First-principles data

compound, system, theory, remark, result
cyclo-CCCH2CH2CHCHCHCH2 adsorption structure on IrAl(110) with Al/Ir surface termination, -, rev-vdW-DF2, -, sum of net atomic Bader charges over the adsorbate -0.97 e; work function change upon adsorption at one adsorbate per 1.02 nm² -1.00 eV; upper end of the adsorbate's harmonic vibrational spectrum 3024 cm-1
gas-phase dissociative ionization e⁻ + SnH3(NHtBu) → SnH3 + NHtBu⁺ (rearranged) + 2 e⁻, -, ωB97M-V//ωB97X-D3(BJ), not checked against measurements, thermochemical threshold at 0 K 7.79 eV
InGaZnO4 in a low-density amorphous state at 4.75 g/cm³, "O atom (neighbours Ga at 1.83 Å (which has 4 O), Zn at 2.00 Å (3 O), In at 2.09 Å (4 O); 2.55 Å from the defect) at interstitial H (charge 0; as H on metal; nearest metals In at 1.8 Å, Ga at 3.0 Å, Ga at 3.6 Å, Zn at 3.6 Å and Zn at 4.3 Å)", HSE06 on r²SCAN geometries, a learned potential made the glass; the structure isn't a minimum in HSE06; this form is never the stable one in HSE06, N_s↑ − N_s↓ in the atom's PAW sphere 0.006 electrons; p-projected spin density integrated over the atomic PAW sphere 0.188 electrons
"tBuOH adsorbed on bare cubic TaN(100), distorted", "coverage 0.65 per nm², intact", vdW-DF2, "the thin slab distorts; the surface is metastable, as it has a lower form", "shortest interfacial O-Ta bond, adsorbate O to substrate Ta 2.32 Å"